Calculated properties

When the titanium nitride (001)/scandium phosphate (100) interface is calculated with r²SCAN+rVV10 with HSE06 band edges, the n-SBH is 1.14 eV.

We ran HSE on HgCdS2 in #122 and found that its computed direct band gap is 1.25 eV and its computed band gap with SOC is 1.24 eV.